DFT results

DFT (r2SCAN) run on Hf2Ir5Pt (Pbam) finished: DOS at EF = 0.48 per eV per atom
DFT (r2SCAN) run on GdYbAgS3 (C2/m) finished: DOS at EF = 0.41 per eV per atom
DFT (r2SCAN) run on BaNiSn (P2_1/c) finished: DOS at EF = 0.32 per eV per atom
DFT (r2SCAN) run on Pd8Ge2Se (C2/m) finished: DOS at EF = 0.33 per eV per atom
DFT (r2SCAN) run on Sr2AgGe (P2_1/m) finished: DOS at EF = 0.62 per eV per atom
DFT (r2SCAN) run on La2RhAu3Ga4 (P-4m2) finished: DOS at EF = 0.54 per eV per atom
DFT (r2SCAN) run on Eu3Ni4Ga4 (I-43m) finished: DOS at EF = 0.75 per eV per atom
r²SCAN+rVV10 run on Sr2PdPtBi4 (Amm2) finished: DOS at EF = 0.35 per eV per atom
DFT (r2SCAN) run on HfPt5P (P4/mmm) finished: DOS at EF = 0.35 per eV per atom
DFT (r2SCAN) run on V3Fe5 (Cmmm) finished: DOS at EF = 0.61 per eV per atom
DFT (r2SCAN) run on Sc6NiPt5 (Cmmm) finished: DOS at EF = 0.56 per eV per atom
r²SCAN+rVV10 run on AgBi2SnSe4 (P2/m) finished: DOS at EF = 0.31 per eV per atom
DFT (r2SCAN) run on CaZn6Ga6 (Immm) finished: DOS at EF = 0.25 per eV per atom
DFT (r2SCAN) run on Pd8Pt2Ga (C2/m) finished: DOS at EF = 1.26 per eV per atom
DFT (r2SCAN) run on Nb3Mn4Al (P4/mmm) finished: DOS at EF = 0.41 per eV per atom
DFT (r2SCAN) run on Nb6CuGa (Pm-3) finished: DOS at EF = 1.25 per eV per atom